DFT results

formula; symmetry; case; functional; remark; magnetic moment per atom [μB per atom]; measured
Eu2NiIn8; No. 123; -; PBE+U; -; 0.00; -
Fe3Co4Pt; No. 65; -2.4% [001] uniaxial strain; DFT (PBEsol); -; 1.87; -
K2MnCoF6; No. 123; +0.8% [100] uniaxial strain; DFT-LDA; not the ground state; 0.77; -
WVSeTe3; No. 156; at the lattice parameters of WMoSeTe3; DFT (PBE); -; 0.14; -
cubic NiCr2O4; -; +4.5% (001) biaxial strain; optB88-vdW; -; 0.57; unstrained NiCr2O4 (spinel, Fd-3m): saturation moment per atom 0.0471 μB
BaSrCr2O6; No. 194; -; PBE+U; -; 0.00; -
RhCo; P3m1; P3m1 order with 12% unlike pairs; PW91; -; 0.86; -
CuMnSb; I-4m2; -; SCAN; -; 0.00; -
Zr2Mo2InTe8; No. 44; (001) plane strained biaxially by +1%, remaining dimensions unchanged; DFT (PBE); -; 0.05; -
KNiAsO4; No. 148; -; PBE+U; -; 0.00; -
EuNi9As5; P63/mmc; -; PBE+U; -; 0.48; -
FeCr2Se4; No. 227; -; HSE06 hybrid DFT; -; 0.29; -
Na2LiFeF6; No. 14; -; PBE+U; -; 0.50; -
Ta3NbV4O20; No. 6; -; r2SCAN meta-GGA; -; 0.00; -
Ti4FeS8; No. 216; -; r2SCAN meta-GGA; -; 0.18; -
MnFePdNi; No. 99; +2.25% shear deformation between [100] and [001]; DFT (PBEsol); -; 1.85; -